Simulation summary

r²SCAN gives tetragonal Ce1 Ir1 Si2 Tc1 (I-4m2) a magnetisation μ0M of 0.14 T and a P(EF) of 28 %.

r²SCAN predicts that ZrNbFe4 (P-3m1) has a magnetisation μ0M of 1.10 T and a P(EF) of 30 %.

r²SCAN gives Y12Ni6Pb (Im-3) a magnetisation μ0M of 0.045 T and a P(EF) of -15 %.

r²SCAN predicts that La4Sn2Bi (I-42d) has a magnetisation μ0M of 0.038 T and a P(EF) of 40 %.

r2SCAN+U gives tetragonal Mg30 Mn1 O32 V1 (P4/mmm) a magnetisation μ0M of 0.039 T.

r²SCAN gives tetragonal Fe1 Sb2 Zr5 (I4/mcm) a magnetisation μ0M of 0.19 T and a P(EF) of 26 %.

r2SCAN+U predicts that triclinic Cr2 Cu1 Mn1 O6 (P1) has a magnetisation μ0M of 0.96 T.

r2SCAN+rVV10 predicts that monoclinic Ni1 Se4 V1 (Cm) has a magnetisation μ0M of 0.13 T and a P(EF) of 47 %.

r²SCAN predicts that Y3AuN (Pm-3m) has a magnetisation μ0M of 0.11 T and a P(EF) of -46 %.

r2SCAN+U gives rhombohedral Fe1 O24 Sb3 V6 (R3) a magnetisation μ0M of 0.11 T.

r2SCAN+U+rVV10 predicts that monoclinic Ag2 Cl6 Cu1 (P2_1/c) has a magnetisation μ0M of 0.058 T and a P(EF) of -2 %.

r²SCAN gives rhombohedral Ir1 La2 Sr1 (R-3m) a magnetisation μ0M of 0.013 T and a P(EF) of 26 %.

r²SCAN gives V6CoRh5 (Immm) a magnetisation μ0M of 0.063 T and a P(EF) of 10 %.

r2SCAN+U predicts that orthorhombic Be1 Ca2 Mn1 O5 (Cmc2_1) has a magnetisation μ0M of 0.37 T.

r2SCAN+U predicts that monoclinic O13 P3 V3 (P2_1/m) has a magnetisation μ0M of 0.20 T.

r2SCAN+U gives orthorhombic C1 Np1 O5 Rb1 (Pmn2_1) a magnetisation μ0M of 0.16 T.